Computed values

Compound; Symmetry; Case; Functional; Remark; Result
GaIn4P3Sb2; Cm, No. 8; -; DFT-PBEsol; -; E_mix (ref. In4GaP5 and In4GaSb5, both Imm2) 43.64 meV atom⁻¹
Al2AsP; Pmc2_1, No. 26; (010) slab, film 6.8 angstroms in thickness; PBE+D3(BJ); -; calculated direct gap E_g,dir 1.659 eV
CNbTa; P3m1, No. 156; (11-20) slab, film 6.3 angstroms in thickness; DFT-PBE; -; calculated E_g 0.00 eV
GeSi2; P-3m1, No. 164; point defect Co_Si (next to 1 Ge and 3 Si), biaxially strained by -1.2% in the (0001) plane ({111} in cubic notation), substituted fraction 1/36; DFT-PBEsol; doubtful; substitution energy E_sub 0.98 eV